DFT results

the gas-phase dissociative electron attachment e⁻ + dmp → (CH3)2NCH2CH2CH⁻ + H, parent molecule: 3-dimethylaminopropyl radical
functional: CCSD(T)//ωB97X-D3(BJ)
remark: not checked against measurements
thermochemical threshold energy at 0 K: 3.94 eV

gas-phase DEA channel WCl2(NH2) + e⁻ → WCl2 + NH2⁻
functional: r2SCAN-D4//ωB97X-D3(BJ)
remark: not checked against measurements; a ground state's spin is unsure
thermochemical threshold energy at 0 K: 3.67 eV

ion-pair dissociation of gaseous PtI into Pt⁺ and I⁻ by electron impact
functional: r2SCAN-D4//ωB97X-D3(BJ)
remark: not checked against measurements
thermochemical threshold energy at 0 K: 8.78 eV

the gas-phase dissociative ionization e⁻ + CFCl2 → CFCl⁺ + Cl + 2 e⁻
functional: PBE0-D3(BJ)//ωB97X-D3(BJ)
remark: not checked against measurements
thermochemical threshold energy at 0 K: 12.71 eV

the gas-phase dissociative ionization e⁻ + SnF2(NH2) → SnF(NH2) + F⁺ + 2 e⁻
functional: PBE0-D3(BJ)//ωB97X-D3(BJ)
remark: not checked against measurements
thermochemical threshold energy at 0 K: 20.36 eV

dissociative ionization of gaseous TiF4(PH3) to TiF4⁺ + PH3 + 2e⁻ by electron impact
functional: r2SCAN-D4//ωB97X-D3(BJ)
remark: not checked against measurements
thermochemical threshold energy at 0 K: 14.53 eV

the gas-phase ion-pair formation e⁻ + GaCl3(C2H4) → GaCl2(C2H4)⁺ + Cl⁻ + e⁻
functional: r2SCAN-D4//ωB97X-D3(BJ)
remark: not checked against measurements
thermochemical threshold energy at 0 K: 7.69 eV

ionizing collision of an electron with a free CuCl(NH3) molecule producing Cu(NH3) + Cl⁺ + 2e
functional: CCSD(T)//ωB97X-D3(BJ)
remark: not checked against measurements
thermochemical threshold energy at 0 K: 17.98 eV

the gas-phase dissociative electron attachment e⁻ + GaH2(OH) → GaH2⁻ + OH
functional: r2SCAN-D4//ωB97X-D3(BJ)
remark: not checked against measurements
thermochemical threshold energy at 0 K: 3.37 eV

polar dissociation of an isolated SiCl(OH)2 molecule to Si(OH)2⁺ and Cl⁻ by electron impact
functional: CCSD(T)//ωB97X-D3(BJ)
remark: not checked against measurements
thermochemical threshold energy at 0 K: 8.27 eV

gas-phase electron–CH2NH2 collision process yielding the NH2CH⁺ fragment ion, a neutral H atom and 2 free electrons, parent molecule: aminomethyl radical
functional: ωB97M-V//ωB97X-D3(BJ)
remark: not checked against measurements
thermochemical threshold energy at 0 K: 11.30 eV

the gas-phase dissociative ionization e⁻ + WOF4(NHMe2) → WOF4 + HNMe2⁺ + 2 e⁻
functional: B2GP-PLYP-D3(BJ)//ωB97X-D3(BJ)
remark: not checked against measurements
thermochemical threshold energy at 0 K: 9.49 eV